DFT results

r2SCAN+rVV10 with HSE06 band edges gives a Mg dopant on a Dy site in monoclinic Cs3Tb2DyS6 (C2/m, no. 12) (remark: further charges may be stable) an unpaired electron count excluding 4f shells at charge +1 of 0.00, an unpaired electron count excluding 4f shells at charge 0 of 1 and an unpaired electron count excluding 4f shells at charge -1 of 0.00.
r2SCAN+rVV10 with HSE06 band edges predicts that a Pr dopant on a Sn site in monoclinic SnPO3F (P21/c, no. 14) has an unpaired electron count excluding 4f shells at charge +1 of 0.00, an unpaired electron count excluding 4f shells at charge 0 of 1 and an unpaired electron count excluding 4f shells at charge -1 of 0.00.
r2SCAN with HSE06 band edges predicts that a Sm dopant on an Ag site in tetragonal Ag2ZnSiSe4 (I-4, no. 82) (Wyckoff 2c, x = 0, y = 0.5, z = 0.25) has an unpaired electron count excluding 4f shells at charge +2 of 0.00, an unpaired electron count excluding 4f shells at charge +1 of 1 and an unpaired electron count excluding 4f shells at charge 0 of 0.00.
r2SCAN with HSE06 band edges predicts that Tb on Sr's site in Sr2GeO4 (P21/c) (site 4e at 0.02 0.0 0.3) has an unpaired electron count excluding 4f shells at charge +1 of 0.00, an unpaired electron count excluding 4f shells at charge 0 of 1 and an unpaired electron count excluding 4f shells at charge -1 of 0.00.
r2SCAN+rVV10 with HSE06 band edges predicts that a Ba antisite on the Tb site in orthorhombic BaTb2S4 (Pnma, no. 62) (Wyckoff 4c, x = 0.07, y = 0.25, z = 0.39) (remark: further charges may be stable) has an unpaired electron count excluding 4f shells at charge 0 of 1 and an unpaired electron count excluding 4f shells at charge -1 of 0.00.
r2SCAN with HSE06 band edges gives Ho on K's site in K3(CO3)F (R-3c) an unpaired electron count excluding 4f shells at charge +2 of 0.00, an unpaired electron count excluding 4f shells at charge +1 of 1 and an unpaired electron count excluding 4f shells at charge 0 of 0.00.
r2SCAN with HSE06 band edges predicts that a Sm dopant on a Sr site in monoclinic SrAlF5 (P21/c, no. 14) (atomic position 4e: 0.18, 0.22, 0.36) has an unpaired electron count excluding 4f shells at charge +1 of 0.00 and an unpaired electron count excluding 4f shells at charge 0 of 1.
r2SCAN with HSE06 band edges predicts that a Zr dopant on a Tb site in monoclinic Tb3ONSe2 (C2/m, no. 12) (Wyckoff position 4i (0.39, 0, 0.06)) (remark: further charges may be stable) has an unpaired electron count excluding 4f shells at charge +1 of 0.00 and an unpaired electron count excluding 4f shells at charge 0 of 1.
r2SCAN with HSE06 band edges predicts that Zr on Nd's site in KNaNdTaO5 (P4/nmm) (remark: further charges may be stable) has an unpaired electron count excluding 4f shells at charge +1 of 0.00 and an unpaired electron count excluding 4f shells at charge 0 of 1.
r2SCAN with HSE06 band edges gives a Sm dopant on a Mg site in rhombohedral Mg3WO6 (R-3, no. 148) (remark: further charges may be stable) an unpaired electron count excluding 4f shells at charge +1 of 0.00 and an unpaired electron count excluding 4f shells at charge 0 of 1.
r2SCAN with HSE06 band edges predicts that an Er dopant on a Sr site in trigonal Sr2MgH6 (P-3m1, no. 164) (remark: further charges may be stable) has an unpaired electron count excluding 4f shells at charge +1 of 0.00 and an unpaired electron count excluding 4f shells at charge 0 of 1.
r2SCAN+rVV10 with HSE06 band edges predicts that a Cs antisite on the Tm site in orthorhombic CsTmZnTe3 (Cmcm, no. 63) (remark: further charges may be stable) has an unpaired electron count excluding 4f shells at charge -1 of 1 and an unpaired electron count excluding 4f shells at charge -2 of 0.00.
r2SCAN with HSE06 band edges gives a Gd dopant on a Pb site in triclinic Pb4Zr3TiO12 (P1, no. 1) (1a position with (x, y, z) = (0, 0, 0)) (remark: further charges may be stable) an unpaired electron count excluding 4f shells at charge +1 of 0.00 and an unpaired electron count excluding 4f shells at charge 0 of 1.
r2SCAN+rVV10 with HSE06 band edges predicts that a Eu dopant on a Tm site in tetragonal TmOI (P4/nmm, no. 129) has an unpaired electron count excluding 4f shells at charge 0 of 6 and an unpaired electron count excluding 4f shells at charge -1 of 7.
r2SCAN with HSE06 band edges gives a Nd dopant on a Sr site in monoclinic Sr3B2S6 (C2/c, no. 15) (on the 8f position with (x, y, z) = (0.16, 0.49, 0.59)) (remark: further charges may be stable) an unpaired electron count excluding 4f shells at charge +1 of 0.00 and an unpaired electron count excluding 4f shells at charge 0 of 1.
r2SCAN with HSE06 band edges predicts that a Pr dopant on an In site in orthorhombic ordered In0.5Al0.5N (Pmc21, no. 26) has an unpaired electron count excluding 4f shells at charge +1 of 1 and an unpaired electron count excluding 4f shells at charge 0 of 0.00.